Simulation summary

Compound  Symmetry  System  Method  Mean density of states in a window of roughly ±0.2 eV centred on EF [states/eV per atom]  Fermi velocity averaged over the Fermi surface [10⁵ m/s]  ΔE vs. the undeformed cell [meV/atom]  Average in-plane stress (tensile positive) [GPa]
AuNiPdSn  P3m1  +1.2% biaxial strain in the (11-20) plane  DFT-PBEsol  0.505  4.759  1.083  0.871